[r²SCAN + spin-orbit coupling] SrCoAsO6 (P312): orbital moments (spins along [−0.04 0 1], Co) = 0.021 μB, orbital moments (spins along [−0.04 0 1], O) = 0.003 μB, orbital moments (spins along [1 0 0.04], Co) = 0.034 μB, orbital moments (spins along [1 0 0.04], O) = 0.002 μB
[r²SCAN + spin-orbit coupling] Li2MnSnCl6 (R3): orbital moments (spins along [0.01 1 −0.01], Mn) = 0.005 μB, orbital moments (spins along [1 0.42 −0.89], Mn) = 0.005 μB
[r²SCAN + spin-orbit coupling] Sr2FeO3I (P4/nmm): orbital moments (spins along c, Fe) = 0.017 μB, orbital moments (spins along [110], Fe) = 0.018 μB
[r²SCAN + spin-orbit coupling] SrMnS2 (Cmcm): orbital moments (spins along c, Mn) = 0.006 μB, orbital moments (spins along [−0.38 1 0], Mn) = 0.006 μB
[r²SCAN + spin-orbit coupling] V4Fe3Ru (P4/mmm): orbital moments (spins along c, Ru) = 0.018 μB, orbital moments (spins along a, Ru) = 0.018 μB
[r²SCAN + spin-orbit coupling] CsBaMnS4 (P21/m): orbital moments (spins along [−0.82 0 1], Mn) = -0.003 μB
[r²SCAN + spin-orbit coupling] chalcophanite (ZnMn3O7·3H2O): orbital moments (spins along c, Mn) = -0.014 μB, orbital moments (spins along a, Mn) = -0.012 μB
[r²SCAN + spin-orbit coupling] ZnMnSnF6 (P-31c): orbital moments (spins along c, Mn) = 0.002 μB, orbital moments (spins along [1 −1 0], Mn) = 0.002 μB
[r²SCAN + spin-orbit coupling] WFeRhIr (I-4m2): orbital moments (spins along c, W) = 0.023 μB, orbital moments (spins along c, Rh) = -0.005 μB, orbital moments (spins along c, Ir) = 0.004 μB, orbital moments (spins along a, W) = -0.002 μB
[r²SCAN + spin-orbit coupling] Y2Fe12Co5 (R-3m): orbital moments (spins along c, Y) = -0.010 μB, orbital moments (spins along a, Y) = -0.010 μB
[r²SCAN + spin-orbit coupling] HfCoNi2 (P4/mmm): orbital moments (spins along c, Hf) = -0.012 μB, orbital moments (spins along [110], Hf) = -0.008 μB, orbital moments (spins along [110], Co) = 0.040 μB, orbital moments (spins along [110], Ni) = 0.011 μB
[r²SCAN + spin-orbit coupling] RuRh2Pt9 (P4/mmm): orbital moments (spins along a, Ru) = 0.107 μB, orbital moments (spins along a, Rh) = 0.017 μB, orbital moments (spins along c, Ru) = 0.113 μB, orbital moments (spins along c, Rh) = 0.016 μB